{"formula": "amorphous WO3 with an OH density of 4.1 nm⁻², as a model of native W oxide", "case": "reaction O-H* + Hf(NMe2)4 → O-Hf(NMe2)3* + HNMe2 (Hf(NMe2)4 = tetrakis(dimethylamido)hafnium) at a full inhibitor layer of trimethoxy(propyl)silane (bound by Si(nPr)(OMe)3 + H* → SiC5H13O2* + CH4O; 2.0 per nm²), cell footprint 1.46 nm², gas pressure set to 10 Pa", "xc": "transition-state theory on r2SCAN+rVV10", "remark": "not checked against measurements; from a constrained structure, not a true saddle; its electronic state is in doubt; one patch of a glass that a learned potential made; with estimated vibrations", "log10 of the net rate per site in s⁻¹, ignoring competing reactions (150 °C)": -10.8, "log10 of the net rate per site in s⁻¹, ignoring competing reactions (250 °C)": -9.8, "log10 of the net rate per site in s⁻¹, ignoring competing reactions (350 °C)": -9.1}
{"formula": "gas-phase reaction MoOF4 + Si(CH3)(OSiH3)3 → Mo(OSi(OSiH3)3)(CH3)F4", "case": "second reactant: a molecular model of a methyl; surface modeled: a low-k organosilicate", "xc": "transition-state theory with Eckart tunneling on PW6B95-D3(BJ)//ωB97X-D3(BJ)", "remark": "not checked against measurements", "log10 of the rate constant in cm³ molecule⁻¹ s⁻¹ (100 °C, high-pressure limit)": -43.7, "log10 of the rate constant in cm³ molecule⁻¹ s⁻¹ (200 °C, high-pressure limit)": -37.9, "log10 of the rate constant in cm³ molecule⁻¹ s⁻¹ (300 °C, high-pressure limit)": -34.1, "log10 of the rate constant in cm³ molecule⁻¹ s⁻¹ (400 °C, high-pressure limit)": -31.3}
{"formula": "amorphous SiO2 with 4.1 OH per nm²", "case": "reaction O-Si(nPr)Cl2* + H2O → O-Si(nPr)Cl(OH)* + HCl (co-reactant's ligand exchange; following O-H* + Si(nPr)Cl3 → O-Si(nPr)Cl2* + HCl; the grafted Si is bonded to one O of the surface), 1.45 nm² cell", "xc": "rev-vdW-DF2//r2SCAN+rVV10", "remark": "r2SCAN+rVV10 missed its lab check on barriers; a lower path may exist; one patch of a glass that a learned potential made", "activation barrier (from the adsorbed state) [eV]": 0.79, "transition-state energy (relative to the separated reactants) [eV]": 0.29, "reverse barrier (from the adsorbed products) [eV]": 0.67}
{"formula": "rutile TiO2 supercell (8 formula units) with 1 Al substituting for Ti and 1 F for O", "case": "film orientation: (110), in-plane lattice: clamped to MoO2, space group: P1, configuration: lowest in energy found", "xc": "LDA", "remark": "not checked against measurements", "calculated band gap [eV]": 2.25}
{"formula": "C96H54 model of a-C:H at 36 at% H", "case": "one N2 molecule, one amorphous cell, at the diffusion path's bottleneck, nearest atom 1.81 Å from its center in the gas-free matrix, minimum penetrant–matrix distance N–H 1.89 Å", "xc": "rev-vdW-DF2 on r2SCAN+rVV10 geometries", "remark": "not checked against measurements; the glass is a bond-switching model; for the intact gas, which may also react with the glass", "barrier to permeation (highest point of the easiest path through the glass, relative to the free gas) [eV]": 1.31, "barrier to diffusion (highest point of the easiest path through the glass, relative to the lowest site) [eV]": 1.61}
{"formula": "amorphous InGaZnO4 with a low mass density of 4.75 g cm⁻³", "case": "In atom (neighbours O at 2.09, 2.18, 2.19, 2.34, 2.34 and 2.40 Å; nearest metal Ga at 2.99 Å; 5.04 Å from the defect) at an O vacancy (charge +1; the missing O was bonded to 2 In and 1 Zn; nearest metals In at 2.1 Å, Zn at 2.5 Å, In at 2.5 Å, Ga at 3.1 Å and Ga at 3.6 Å)", "xc": "HSE06 on r2SCAN geometries", "remark": "a learned potential made the glass; this form is never the stable one in HSE06", "net s spin on the atom (in its PAW sphere) [electrons]": 0.009, "net p spin on the atom (in its PAW sphere) [electrons]": 0.006, "net d spin on the atom (in its PAW sphere) [electrons]": 0.001}
{"formula": "amorphous In-Ga-Zn oxide (In:Ga:Zn = 1:1:2)", "case": "O atom (neighbours Ga at 1.84 Å (which has 4 O), Zn at 1.91 Å (4 O), In at 2.12 Å (5 O)), defect-free, quenched sample 3, 1 eV broadening, energy scale calibrated to ZnO's measured peak", "xc": "r2SCAN with half a core hole", "remark": "not checked against measurements; a learned potential made the glass", "peak cross-section of the O K-edge absorption (1st of 2 peaks) [Mb]": 0.74, "peak cross-section of the O K-edge absorption (2nd of 2 peaks) [Mb]": 1.45}
{"formula": "Hf0.5Zr0.5O2:(La,Ta) in the polar Pca2₁ phase, on 6.25% and 6.25% of cation sites respectively", "case": "(001) layer strained biaxially by -2%, random alloy modelled by a single Hf14Zr14La2Ta2O64 SQS, no domain walls, long axis as 1 and polarization direction as 3, fluorite taken as the nonpolar reference", "xc": "r²SCAN", "remark": "not checked against measurements", "piezoelectric constant e33 [C/m²]": -0.86, "piezoelectric constant e31 [C/m²]": -1.13, "piezoelectric constant e32 [C/m²]": -1.50, "piezoelectric constant e15 [C/m²]": -0.07, "piezoelectric constant e24 [C/m²]": 0.89}
{"formula": "oxygen vacancy in amorphous indium–gallium–zinc oxide (In:Ga:Zn atomic ratio 2:3:1)", "case": "realization no. 8 of the 174-atom cell", "xc": "HSE06 + transition-state theory with r2SCAN prefactors", "remark": "a learned potential made the glass; not checked against measurements; corrected for the glass's own relaxation", "log10 of the defect's diffusivity in cm²/s (at 100 °C, Fermi level at the conduction band minimum, with trapping at charge 0)": -16.6, "log10 of the defect's diffusivity in cm²/s (at 200 °C, Fermi level at the conduction band minimum, with trapping at charge 0)": -13.5, "log10 of the defect's diffusivity in cm²/s (at 300 °C, Fermi level at the conduction band minimum, with trapping at charge 0)": -11.5, "log10 of the defect's diffusivity in cm²/s (at 400 °C, Fermi level at the conduction band minimum, with trapping at charge 0)": -10.2}
{"formula": "A15 Nb3Ga", "sg": "Pm-3n", "case": "r2SCAN structure", "xc": "LAK", "remark": "the lattice has imaginary phonons at 295 K in one or more functionals", "product ρλ of resistivity and mean free path (constant mean free path) [×10⁻¹⁶ Ω m²]": 7.61}
{"formula": "the reaction cyclo[C(CHCH)CHCHCHCH]* + O* → cyclo[C(CHC)CHCHCHCH]* + OH* on Ru(10-11)", "xc": "RPBE//rev-vdW-DF2", "activation barrier from the separately adsorbed reactants [eV]": 1.46}
{"formula": "amorphous In-Ga-Zn oxide (In:Ga:Zn = 2:1:3)", "case": "O atom (bonded to 2 Ga and 1 Zn at 1.82 to 1.98 Å), defect-free, quenched sample 2", "xc": "r²SCAN", "remark": "such values missed their lab check; a learned potential made the glass", "quadrupole coupling C_Q of ¹⁷O [MHz]": 4.40, "field-gradient asymmetry η": 0.37}